Simulation summary

At the r2SCAN+rVV10 level, 1,3-diisopropyltriazene adsorbed on α-cristobalite SiO2(101) with 4.9 single silanols per nm² (0.61 intact molecules per nm²) shows a Q_Bader(adsorbate), net of 0.11 e and a vacuum level shift upon adsorption of -0.59 eV.

At the r2SCAN+rVV10 level, Si2H6 on the Si(100)-(2×1):H surface, one H on every dimer atom (0.85 intact molecules per nm²) (remark: some Bader basins are ill defined) shows a Q_Bader(adsorbate), net of -0.02 e.